Calculated properties

amorphous InGaZnO4, O atom (bonded to 2 In, 1 Ga and 1 Zn; 3.36 Å from the defect) at an O vacancy (charge 0; the missing O was bonded to 2 In and 1 Zn; nearest metals In at 1.8 Å, In at 1.8 Å, Zn at 2.9 Å, Zn at 3.4 Å and Ga at 3.6 Å)
functional: DFT-r2SCAN
remark: not checked against measurements; a learned potential made the glass; with the core hole its sign may differ
initial-state chemical shift of the O 1s binding energy from its mean in the defect-free film: 0.41 eV
initial-state chemical shift of the O 1s XPS binding energy from the same atom's defect-free value: -0.17 eV

amorphous In-Ga-Zn oxide (In:Ga:Zn = 4:2:3), O atom (bonded to 3 In and 1 Zn; 3.96 Å from the defect) at an O vacancy (charge +2; the missing O was bonded to 2 In, 1 Ga and 1 Zn; nearest metals Zn at 2.0 Å, In at 2.2 Å, Ga at 2.3 Å, In at 2.6 Å and Zn at 3.1 Å)
functional: DFT-r2SCAN
remark: not checked against measurements; a learned potential made the glass; without the cell's charged background, about 0.2 eV higher per unit of positive charge; with the core hole its sign may differ
initial-state chemical shift of the O 1s binding energy from its mean in the defect-free film: -0.29 eV
initial-state chemical shift of the O 1s XPS binding energy from the same atom's defect-free value: -0.14 eV

amorphous In-Ga oxide (In:Ga = 1:1), O atom (bonded to 1 In and 2 Ga; 2.64 Å from the defect) at an O vacancy holding one H (charge +1; as H on metal; the missing O was bonded to 3 In and 1 Ga; nearest metals Ga at 1.9 Å, In at 2.2 Å, In at 2.5 Å, In at 2.8 Å and In at 3.2 Å)
functional: DFT-r2SCAN
remark: not checked against measurements; a learned potential made the glass; without the cell's charged background, about 0.2 eV higher per unit of positive charge; with the core hole its sign may differ
initial-state chemical shift of the O 1s binding energy from its mean in the defect-free film: 0.08 eV
initial-state chemical shift of the O 1s XPS binding energy from the same atom's defect-free value: 0.08 eV

amorphous GaZnO_x (Ga/Zn = 2/1), O atom (bonded to 3 Ga; to 3 Ga and 1 Zn without the defect; 2.99 Å from the defect) at interstitial H (charge -1; as a hydroxyl; nearest metals Zn at 2.4 Å, Zn at 2.5 Å, Zn at 2.6 Å, Zn at 2.8 Å and Ga at 2.8 Å)
functional: DFT-r2SCAN
remark: not checked against measurements; a learned potential made the glass; metals trap two of the electrons, and in HSE06 such forms are almost never as stable as charge +1; includes a lasting rearrangement of the glass; without the cell's charged background, about 0.2 eV higher per unit of positive charge; with the core hole its sign may differ
initial-state chemical shift of the O 1s binding energy from its mean in the defect-free film: -0.75 eV
initial-state chemical shift of the O 1s XPS binding energy from the same atom's defect-free value: -0.27 eV

a-InGaZnO (In:Ga:Zn = 4:1:1), O atom (bonded to 3 In; 3.35 Å from the defect) at an O vacancy (charge 0; the missing O was bonded to 3 In and 1 Zn; nearest metals In at 1.7 Å, In at 2.1 Å, Zn at 2.3 Å, In at 2.4 Å and Zn at 3.3 Å)
functional: DFT-r2SCAN
remark: not checked against measurements; a learned potential made the glass; it may ionize in a larger cell; with the core hole its sign may differ
initial-state chemical shift of the O 1s binding energy from its mean in the defect-free film: -0.49 eV
initial-state chemical shift of the O 1s XPS binding energy from the same atom's defect-free value: -0.13 eV

a-InGaZnO (In:Ga:Zn = 2:2:1), O atom (bonded to 2 Ga and 1 Zn; 3.83 Å from the defect) at interstitial H (charge +1; as a hydroxyl; nearest metals Ga at 2.5 Å, Zn at 2.6 Å, In at 2.8 Å, In at 2.8 Å and In at 3.0 Å)
functional: DFT-r2SCAN
remark: not checked against measurements; a learned potential made the glass; without the cell's charged background, about 0.2 eV higher per unit of positive charge; with the core hole its sign may differ
initial-state chemical shift of the O 1s binding energy from its mean in the defect-free film: 0.42 eV
initial-state chemical shift of the O 1s XPS binding energy from the same atom's defect-free value: 0.00 eV

amorphous GaZnO_x (Ga/Zn = 1/1), O atom (bonded to 3 Ga; 3.85 Å from the defect) at interstitial H (charge -1; as H on metal; nearest metals Ga at 1.6 Å, Ga at 2.2 Å, Ga at 3.0 Å, Zn at 3.1 Å and Zn at 3.3 Å)
functional: DFT-r2SCAN
remark: not checked against measurements; a learned potential made the glass; usually not the lowest form at this charge; without the cell's charged background, about 0.2 eV higher per unit of positive charge; with the core hole its sign may differ
initial-state chemical shift of the O 1s binding energy from its mean in the defect-free film: -0.11 eV
initial-state chemical shift of the O 1s XPS binding energy from the same atom's defect-free value: -0.05 eV

amorphous In-Ga-Zn oxide (In:Ga:Zn = 5:1:3), O atom (bonded to 3 In; 3.19 Å from the defect) at interstitial H (charge +1; as a hydroxyl; nearest metals Zn at 2.4 Å, In at 2.6 Å, Ga at 2.6 Å, In at 2.8 Å and In at 3.1 Å)
functional: DFT-r2SCAN
remark: not checked against measurements; a learned potential made the glass; without the cell's charged background, about 0.2 eV higher per unit of positive charge; with the core hole its sign may differ
initial-state chemical shift of the O 1s binding energy from its mean in the defect-free film: -0.42 eV
initial-state chemical shift of the O 1s XPS binding energy from the same atom's defect-free value: 0.10 eV

amorphous In-Ga oxide (In:Ga = 3:1), O atom (bonded to 3 In; 3.86 Å from the defect) at interstitial H (charge -1; as a hydroxyl; nearest metals In at 2.7 Å, In at 2.7 Å, In at 2.7 Å, Ga at 2.8 Å and In at 3.2 Å)
functional: DFT-r2SCAN
remark: not checked against measurements; a learned potential made the glass; metals trap two of the electrons, and in HSE06 such forms are almost never as stable as charge +1; includes a lasting rearrangement of the glass; without the cell's charged background, about 0.2 eV higher per unit of positive charge; with the core hole its sign may differ
initial-state chemical shift of the O 1s binding energy from its mean in the defect-free film: -0.17 eV
initial-state chemical shift of the O 1s XPS binding energy from the same atom's defect-free value: 0.06 eV

amorphous In-Ga-Zn oxide (In:Ga:Zn = 5:1:6), O atom (of a hydroxyl; neighbours In at 2.15 Å (which has 5 O), In at 2.20 Å (6 O), Zn at 2.27 Å (5 O); H at 0.973 Å; 0.97 Å from the defect) at interstitial H (charge +1; as a hydroxyl; nearest metals Zn at 2.3 Å, In at 2.4 Å, In at 2.5 Å, Zn at 2.6 Å and In at 3.0 Å)
functional: DFT-r2SCAN
remark: not checked against measurements; a learned potential made the glass; without the cell's charged background, about 0.2 eV higher per unit of positive charge; with the core hole its sign may differ
initial-state chemical shift of the O 1s binding energy from its mean in the defect-free film: 0.93 eV
initial-state chemical shift of the O 1s XPS binding energy from the same atom's defect-free value: 1.61 eV

a-InGaZnO (In:Ga:Zn = 2:1:1), O atom (bonded to 2 In and 2 Zn; 2.51 Å from the defect) at an O vacancy holding two H (charge +2; as one H on metal and a hydroxyl; the missing O was bonded to 1 In, 1 Ga and 2 Zn; nearest metals In at 1.8 Å, Zn at 2.0 Å, Zn at 2.2 Å, Ga at 2.4 Å and Zn at 3.6 Å)
functional: DFT-r2SCAN
remark: not checked against measurements; a learned potential made the glass; without the cell's charged background, about 0.2 eV higher per unit of positive charge; with the core hole its sign may differ
initial-state chemical shift of the O 1s binding energy from its mean in the defect-free film: 0.45 eV
initial-state chemical shift of the O 1s XPS binding energy from the same atom's defect-free value: 0.36 eV

amorphous InZnO_x (In/Zn = 1/3), O atom (bonded to 2 In and 2 Zn; 3.09 Å from the defect) at interstitial H (charge -1; as H on metal; nearest metals Zn at 1.7 Å, Zn at 1.8 Å, In at 2.7 Å, Zn at 2.7 Å and Zn at 2.9 Å)
functional: DFT-r2SCAN
remark: not checked against measurements; a learned potential made the glass; usually not the lowest form at this charge; without the cell's charged background, about 0.2 eV higher per unit of positive charge; with the core hole its sign may differ
initial-state chemical shift of the O 1s binding energy from its mean in the defect-free film: 0.41 eV
initial-state chemical shift of the O 1s XPS binding energy from the same atom's defect-free value: 0.19 eV